| formula | system | method | remark | calculated mean energy of the third-lowest majority-spin Re d level in the gap (above the valence band edge) [eV] | calculated bottom of the third-lowest majority-spin Re d level in the gap (above the valence band edge) [eV] | calculated top of the third-lowest majority-spin Re d level in the gap (above the valence band edge) [eV] | filling of the third-lowest majority-spin Re d level in the gap [%] | share on Re of the third-lowest majority-spin Re d level in the gap [%] |
|---|---|---|---|---|---|---|---|---|
| heavily doped InGaZnO$_{4}$ (R3m) in which 1.4×10²¹ rhenium atoms per cm³ replace 11.1% of the zinc atoms | crystal with Ga and Zn in different layers, neutral dopants repeated periodically, lattice constants of the undoped crystal (r2SCAN), site symmetry 1, SOC excluded | LAK on r2SCAN geometries | not checked against measurements; another form is close in energy, and other methods may prefer it | 2.01 | 1.66 | 2.40 | 100 | 60 |